{"formula": "monoclinic AlPSe4", "sg": "C2/c", "xc": "r2SCAN+rVV10 and r2SCAN", "wavenumber ν̃ of the most intense IR line [cm-1]": 359, "integrated molar absorption coefficient of the strongest IR band [km/mol]": 1220, "sum of IR intensities [km/mol]": 1561, "highest infrared-active longitudinal optical mode frequency [cm-1]": 481}
{"formula": "tetragonal GeTe2", "sg": "I-42d", "xc": "r2SCAN+rVV10 and r2SCAN", "wavenumber ν̃ of the most intense IR line [cm-1]": 216, "integrated molar absorption coefficient of the strongest IR band [km/mol]": 177, "sum of IR intensities [km/mol]": 357, "highest infrared-active longitudinal optical mode frequency [cm-1]": 242}
{"formula": "rhombohedral NdFe3(BO3)4", "sg": "R32", "xc": "r2SCAN+U and HSE06", "wavenumber ν̃ of the most intense IR line [cm-1]": 1199, "integrated molar absorption coefficient of the strongest IR band [km/mol]": 6916, "sum of IR intensities [km/mol]": 22532, "highest infrared-active longitudinal optical mode frequency [cm-1]": 1427}
{"formula": "ZnFeCrO4 spinel", "sg": "Imma", "xc": "r2SCAN+U and HSE06", "wavenumber ν̃ of the most intense IR line [cm-1]": 448, "integrated molar absorption coefficient of the strongest IR band [km/mol]": 1069, "sum of IR intensities [km/mol]": 4952, "highest infrared-active longitudinal optical mode frequency [cm-1]": 676}